Calculated properties

Task: estimate the PET-MAD-S 1.6 (machine-learned potential) result for Zn4S3Se in P3m1.
Answer: elastic constant C44 27.77 GPa, Poisson's ratio (Hill average) 0.301, longitudinal speed of sound in a polycrystal 5.078 km/s, transverse speed of sound in a polycrystal 2.707 km/s and elastic Debye temperature 329.8 K

Q: What does DFT (PBE) give for willemite-II trisilicon tetranitride in I-43d (remark: doubtful: it includes the strain energy of another functional's geometry)?
A: The energy relative to the P63/m structure is 99.31 meV/atom.

Task: estimate the r2SCAN meta-GGA result for TaOTe in Pmn2_1 (pressurized to 7.5 GPa).
Answer: density of states within about 0.2 eV of the Fermi level 0.554 states/eV per atom

Task: estimate the PET-OMat-S (machine-learned potential) result for Sr2MnCoO6 in P4/mmm.
Answer: lowest optical phonon at the zone centre (negative if imaginary) 107.6 cm⁻¹

Task: estimate the HSEsol result for a 2D slab of V2MoReSeS7 (fixed W2MoReSeS7 cell).
Answer: computed band gap 1.25 eV

Q: What does GW (G0W0 from PBE) give for yttrium oxyselenide in I4/mmm (pressurized to 6 GPa)?
A: The computed smallest direct gap is 3.835 eV.

Q: What does HSE06@PBE give for CdPb2Te3 in C2?
A: The computed smallest direct gap is 1.415 eV.

Q: What does DFT (PBEsol) give for GeSi2O6 in C2 (-4.5% biaxial strain in the (001) plane)?
A: The computed band gap is 4.76 eV.

Q: What does TPSS give for K in Fm-3m (remark: doubtful: it includes the strain energy of another functional's geometry)?
A: The energy relative to the bcc structure is 1.66 meV/atom.

Task: estimate the DFT (PBE) result for Li2MnV3O8 in P63mc (+1.5% shear strain between [1-100] and [0001]).
Answer: mean distance to the nearest neighbour 1.919 Å, shortest distance from O to its first shell of neighbours 1.806 Å and longest distance from O to its first shell of neighbours 2.227 Å

Task: estimate the SCAN result for KInSn in F-43m.
Answer: formation energy -0.17 eV/atom

Q: What does DFT (PBEsol) give for Sb2Ga2P3Cl3 in Pmm2?
A: The density is 4.278 g/cm³, the mean distance to the nearest neighbour is 2.404 Å, the lattice constant a is 3.587 Å, the lattice constant b is 9.702 Å, the lattice constant c is 6.494 Å and the mean distance from the Ga site to its 5 nearest neighbours is 2.379 Å.

Task: estimate the GW (G0W0 from PBEsol) result for CaZnC2O6 in R-3.
Answer: computed band gap 6.84 eV

Q: What does DFT (PBE) give for zirconium titanate in Cmmm (ε_biax = +1% in the (001) plane)?
A: The hole mass (harmonic mean over directions) is 2.366 m_e, the energy relative to the unstrained cell is 2.306 meV/atom and the mean in-plane stress, positive in tension is 3.172 GPa.

Q: What does PET-OMAD-S+D3(BJ) (machine-learned potential) give for W2Mo2S7Se in Pm (remark: without LO-TO splitting)?
A: The highest zone-center phonon is 454 cm-1.

Q: What does DFT-LDA give for ZrHfPb2 in Pmma?
A: The volume is 22.5 Å³/atom.

Task: estimate the r²SCAN+D3(BJ) result for Ge3Se2S4 in P-1.
Answer: formation energy -0.29 eV/atom

Q: What does DFT-LDA give for SbTaBr8 in P2/m (remark: doubtful)?
A: The hole mass (harmonic mean over directions) is 0.837 m_e.

Task: estimate the SevenNet-0 (machine-learned potential) result for Mg4Zn3O7 in R-3m (+1.5% uniaxial strain along [1-100]).
Answer: volume 9.9 Å³/atom

Task: estimate the revPBE result for AlB2P2As in Imm2.
Answer: computed smallest direct gap 0.355 eV

Q: What does SevenNet-l3i5 (machine-learned potential) give for a 2D slab of vanadium(IV) sulfide?
A: The mean in-plane Young's modulus of the sheet is 64.90 N/m.

Task: estimate the PBE+D3(BJ) result for Sn2S2SeTe in P3m1 (+0.75% biaxial strain in the (0001) plane).
Answer: computed band gap 0.00 eV

Q: What does GLLB-SC give for a sheet of ZnBi2Te4 (+1.2% biaxial strain in its plane)?
A: The electron effective mass is 0.25 m_e.

Q: What does DFT (PBE) give for YCu4Al8 in I4/mmm (+3% uniaxial strain along [110], other dimensions held)?
A: The density of states within about 0.4 eV of the Fermi level is 0.295 states/eV per atom, the energy relative to the unstrained cell is 7.333 meV/atom and the uniaxial stress, positive in tension is 5.000 GPa.